According to r2SCAN+rVV10, the reaction Si-O + HF → Si-F + H-O of one molecule with one Si-O bond in amorphous MgSiO$_3$ network (at a representative 1.61 Å Si–O bond, with the attacked Si coordinated by 4 O, and the leaving O by 2 Si and 1 Mg at 126° and 130° to that bond) (remark: a learned potential made the glass; the attacked bond doesn't fully break) has a calculated supercell band gap at Γ in the product state of 4.63 eV. At the PBE0-D3(BJ) on r2SCAN+rVV10 geometries level, the reaction Hf-O + HF → Hf-F + H-O of one molecule with one Hf-O bond in amorphous Hf$_2$Si$_2$O$_5$N$_2$ network (one bond picked for low TS energy, r = 2.04 Å, attacked Hf coordination: 2 N + 3 O, leaving O coordination: 3 Hf (100°, 143° to the bond)) (remark: a learned potential made the glass; the attacked bond doesn't fully break) shows a calculated Γ-point band gap of the cell at the transition state of 4.82 eV and a calculated supercell band gap at Γ in the product state of 4.74 eV. At the r2SCAN+rVV10 level, the reaction Si-O + HF → Si-F + H-O of one molecule with one Si-O bond in amorphous SiOCN with 11% H (modelled as Si40O40N18C10H14) (at one 1.66 Å bond picked as typical, with the attacked Si bonded to 2 O, 1 N and 1 C, and the leaving O to 2 Si at an angle of 120° to the bond) (remark: the glass is a bond-switching model) shows a calculated Γ-point band gap of the cell before the molecule is introduced of 4.34 eV and a calculated Γ–Γ gap of the periodic cell at the reactant-complex geometry of 4.34 eV. According to PBE0-D3(BJ) on r2SCAN+rVV10 geometries, the reaction Si-N + NH3 → Si-NH2 + H-N of one molecule with one Si-N bond in non-crystalline SiCN hydrogenated to 39 at.% H (cell formula Si$_{36}$N$_{22}$C$_{28}$H$_{54}$) (one representative scissile bond of 1.72 Å making angles of 113° and 121° at N, first shells: 2 N and 2 C around the attacked Si, 3 Si around the leaving N) (remark: the glass is a bond-switching model) has a calculated Γ-point band gap of the cell before the molecule is introduced of 5.49 eV and a calculated Γ–Γ gap of the periodic cell at the reactant-complex geometry of 5.47 eV. According to r2SCAN+rVV10, the reaction Ge-S + H2O → Ge-OH + H-S of one molecule with one Ge-S bond in amorphous GeS$_2$ network (attack on Ge bonded to 4 S, cleaving one typical 2.22 Å bond to S that bridges 2 Ge at 100°) (remark: a learned potential made the glass) has a calculated Γ-point band gap of the cell before the molecule is introduced of 1.50 eV, a calculated Γ–Γ gap of the periodic cell at the reactant-complex geometry of 1.50 eV and a calculated supercell band gap at Γ in the product state of 1.58 eV. At the r2SCAN+rVV10 level, the reaction Si-C + H2 → Si-H + H-C of one molecule with one Si-C bond in OSG network (SiCOH) of composition Si$_{32}$C$_{16}$O$_{48}$H$_{32}$ whose bridging units are 25% CH$_2$ (attack on Si bonded to 2 O and 2 C, cleaving one 1.87 Å bond to C that carries 2 H and 2 Si, at 107°, 111° and 116° to that bond, site chosen for low product energy) (remark: the glass is a bond-switching model) shows a calculated Γ-point band gap of the cell before the molecule is introduced of 5.43 eV, a calculated Γ–Γ gap of the periodic cell at the reactant-complex geometry of 5.50 eV, a calculated Γ-point band gap of the cell at the transition state of 4.75 eV and a calculated supercell band gap at Γ in the product state of 5.60 eV. At the r2SCAN+rVV10 level, the reaction Si-O + H2O → Si-OH + H-O of one molecule with one Si-O bond in amorphous HfSiO$_4$ network (at one 1.65 Å bond chosen for a low-energy saddle point, where the Si under attack has 4 O neighbours and the leaving O has 1 Si and 2 Hf, its other bonds lying at 102° and 127° to this one) (remark: a learned potential made the glass) shows a calculated Γ-point band gap of the cell before the molecule is introduced of 4.79 eV and a calculated Γ–Γ gap of the periodic cell at the reactant-complex geometry of 4.94 eV. At the PBE0-D3(BJ) on r2SCAN+rVV10 geometries level, the reaction Si-N + H2 → Si-H + H-N of one molecule with one Si-N bond in amorphous Si2N2O (at one 1.69 Å bond picked as typical, with the attacked Si bonded to 1 O and 3 N, and the leaving N to 3 Si at angles of 90° and 156° to the bond) (remark: a learned potential made the glass; the attacked bond doesn't fully break) shows a calculated Γ-point band gap of the cell at the transition state of 5.01 eV and a calculated supercell band gap at Γ in the product state of 4.99 eV. According to PBE0-D3(BJ) on r2SCAN+rVV10 geometries, the reaction Si-O + HF → Si-F + H-O of one molecule with one Si-O bond in FSG (SiOF) with 7 at.% F (modeled as Si$_{36}$F$_8$O$_{68}$) (attack on the Si of an SiO4 unit at one 1.63 Å bond chosen for a low saddle point, leaving O shared by 2 Si with a bridging angle of 132°) (remark: the glass is a bond-switching model; the highest of 2 saddles) has a calculated Γ-point band gap of the cell at the transition state of 8.37 eV. According to PBE0-D3(BJ) on r2SCAN+rVV10 geometries, the reaction P=O + HF → P(F)-OH of one molecule with one P=O bond in BPSG oxide with atomic ratios B/Si = 3/14 and P/Si = 2/14 (simulation cell Si$_{28}$B$_6$P$_4$O$_{75}$) (at one 1.46 Å bond picked for a low transition state and for a low product, with the attacked P bonded to 4 O, and the double bond's O to 1 P) (remark: the glass is a bond-switching model) has a calculated Γ-point band gap of the cell before the molecule is introduced of 7.63 eV, a calculated Γ–Γ gap of the periodic cell at the reactant-complex geometry of 7.75 eV and a calculated supercell band gap at Γ in the product state of 7.91 eV. According to r2SCAN+rVV10, the reaction La-O + HF → La-F + H-O of one molecule with one La-O bond in amorphous LaAlO$_3$ network (at one typical 2.5 Å bond of the attacked LaO8 unit, leaving-group O attached to 1 Al and 3 La, its other bonds at 92°, 98° and 104° to this one) (remark: a learned potential made the glass; the molecule falls apart with no barrier) has a calculated supercell band gap at Γ in the product state of 4.09 eV. At the PBE0-D3(BJ) on r2SCAN+rVV10 geometries level, the reaction Si-OH + H2O → Si-OH + H2O of one molecule with one Si-OH bond in amorphous SiO$_2$ network averaging 1/6 OH group per Si atom (model stoichiometry Si$_{36}$O$_{75}$H$_6$) (attack at Si 4-fold coordinated by O, leaving O linked to 1 H and 1 Si with a 116° bond angle, one 1.62 Å bond chosen for low product energy) (remark: the glass is a bond-switching model) shows a calculated Γ-point band gap of the cell before the molecule is introduced of 8.18 eV, a calculated Γ–Γ gap of the periodic cell at the reactant-complex geometry of 7.92 eV and a calculated supercell band gap at Γ in the product state of 8.28 eV.